First-principles data

Task: estimate the HSE06 result for Au4B4TeSSe6 (P1).
Answer: calculated VBM–CBM gap 1.4 eV

Task: estimate the HSE06@PBE result for Tl3SeO4F (I4/mcm).
Answer: calculated VBM–CBM gap 4.1 eV

Q: What does DD-r2SCANH give for C5H8F4N2O (C2/c) (-0.75% equibiaxial strain in (001))?
A: The calculated VBM–CBM gap is 9.3 eV.

Task: estimate the r²SCAN result for FePdAs (P4/nmm) (in the unit cell of FePdP).
Answer: calculated VBM–CBM gap 0.0 eV